| formula | symmetry | functional | AFM ordering temperature (TN) [K] | Curie–Weiss temperature [K] | magnon velocity (minimum) [km/s] |
|---|---|---|---|---|---|
| RhRuCoV | #47 | r²SCAN | 283 | 68 | 27 |